Simulation summary

Compound, Theory, Remark, Acceptor ionization energy (0/-1) [eV], Transition level ε(0/-1) measured down from the CBM [eV], (0/-1) charge transition level relative to the vacuum level [eV]
free-standing GaS monolayer with an Sn adatom, rev-vdW-DF2, such values missed their lab check, 2.17, 0.26, -4.28